At the r2SCAN level, amorphous Ga₃₀Ge₂₈Se₄₂ (remark: a learned potential made the glass) shows an ε_s of 16.2. According to HSE06, amorphous As₂₇Se₂₂.₉Si₁₁Te₃₉.₁ (remark: a learned potential made the glass) has a calculated E_g excluding tail states of 1.74 eV. At the r2SCAN with HSE06's shift level, amorphous Hf66Al23Mg11 oxide (remark: a learned potential made the glass) shows a calculated Tauc optical gap of 5.57 eV and an index of refraction (n) for 633 nm light of 2.003. At the r2SCAN+rVV10 level, amorphous Nb0.39Hf0.33Zr0.28O2.2 (remark: a learned potential made the glass) shows a dens. of 6.302 g/cm³, an elastic modulus of 121 GPa, an average cation coordination number of 6.19, a mean nearest-neighbour bond distance of 2.072 Å and a formation energy of -3.34 eV atom⁻¹. At the r2SCAN+rVV10 level, amorphous Al₀.₄₉Si₀.₂₈Hf₀.₂₃OxNy (N/(N+O) = 0.43) (remark: a learned potential made the glass) shows a dens. of 4.957 g/cm³, an elastic modulus of 170 GPa, an average cation coordination number of 4.63, a mean nearest-neighbour bond distance of 1.902 Å and a formation energy of -2.39 eV atom⁻¹. At the r2SCAN+rVV10 level, amorphous Si₀.₇₁Sr₀.₁₉La₀.₁O₁.₇₆ (remark: a learned potential made the glass) shows a dens. of 3.281 g/cm³, an elastic modulus of 63.3 GPa, an average cation coordination number of 4.84, a mean nearest-neighbour bond distance of 2.014 Å and a formation energy of -3.14 eV atom⁻¹. According to r2SCAN, amorphous Ge₁₂S₂₁Se₆₁Si₆ (remark: a learned potential made the glass) has an ε_s of 6.59. According to r2SCAN+D3, amorphous As₂₇Ga₁₀Ge₁₈Te₄₅ (remark: a learned potential made the glass) has a formation energy of 0.00296 eV atom⁻¹. According to r2SCAN+rVV10, amorphous As46Ge24S30 (remark: a learned potential made the glass) has a dens. of 4.017 g/cm³, an elastic modulus of 30.6 GPa, an average coordination number of 2.93, a mean nearest-neighbour bond distance of 2.392 Å and a formation energy of -0.0532 eV atom⁻¹. According to r2SCAN with HSE06's shift, amorphous Hf74Ta14Ti12 oxide (remark: a learned potential made the glass) has a calculated Tauc optical gap of 4.58 eV and an index of refraction (n) for 633 nm light of 2.121. According to r2SCAN, amorphous As₁₂Ge₁₅In₇Se₆₆ (remark: a learned potential made the glass) has an ε_s of 9.90. According to r2SCAN with HSE06's shift, amorphous Al₀.₅₇B₀.₄₃O₁.₅ (remark: a learned potential made the glass) has a calculated Tauc optical gap of 6.61 eV and an index of refraction (n) for 633 nm light of 1.597. According to r2SCAN+rVV10, amorphous As₇Se₉₃ (remark: a learned potential made the glass) has a dens. of 4.190 g/cm³, an elastic modulus of 11.6 GPa, an average coordination number of 2.08, a mean nearest-neighbour bond distance of 2.369 Å and a formation energy of 0.0703 eV atom⁻¹. At the r2SCAN+rVV10 level, amorphous Ge₅Sb₂₈Se₆₇ (remark: a learned potential made the glass) shows a dens. of 4.971 g/cm³, an elastic modulus of 19.7 GPa, a mean nearest-neighbour bond distance of 2.571 Å and a formation energy of -0.144 eV atom⁻¹. According to r2SCAN+rVV10, amorphous Ge31Ga28Te41 (remark: a learned potential made the glass) has a dens. of 5.410 g/cm³, an elastic modulus of 43.2 GPa, an average coordination number of 3.45, a mean nearest-neighbour bond distance of 2.616 Å and a formation energy of -0.0964 eV atom⁻¹. At the r2SCAN with HSE06's shift level, amorphous Ge₃₁Sb₃₆Se₃₃ (remark: a learned potential made the glass) shows an index of refraction (n) for 1550 nm light of 4.580. At the r2SCAN with HSE06's shift level, amorphous Si₀.₃₅Ti₀.₀₇Te₀.₅₈O₂ (remark: a learned potential made the glass) shows a calculated Tauc optical gap of 3.68 eV and an index of refraction (n) for 633 nm light of 1.945. According to r2SCAN with HSE06's shift, amorphous Ta₀.₆₆Zn₀.₁₇Zr₀.₁₇O₂.₁₆ (remark: a learned potential made the glass) has a calculated Tauc optical gap of 4.69 eV and an index of refraction (n) for 633 nm light of 2.126. According to r2SCAN, amorphous Al₀.₅₄Mg₀.₄₆O₁.₂₇ (remark: a learned potential made the glass) has an ε_s of 8.63. At the r2SCAN level, amorphous La₀.₇₄Al₀.₂Zr₀.₀₆O₁.₅₃ (remark: a learned potential made the glass) shows an ε_s of 23.8. According to HSE06, amorphous Si₀.₆₉La₀.₂₅Ti₀.₀₆OxNy (N/(N+O) = 0.4) (remark: a learned potential made the glass) has a calculated E_g (with band tails) of 3.55 eV. According to r2SCAN with HSE06's shift, amorphous As16Ge11Te73 (remark: a learned potential made the glass; this method failed a lab check: Tauc gap, between like materials) has a calculated Tauc optical gap of 0.553 eV. According to r2SCAN with HSE06's shift, amorphous Zn₀.₇₃In₀.₂₇O₁.₁₃₅ (remark: a learned potential made the glass) has an index of refraction (n) for 633 nm light of 2.146. According to r2SCAN, amorphous Hf37Al33Sc30 oxide (remark: a learned potential made the glass) has an ε_s of 15.7.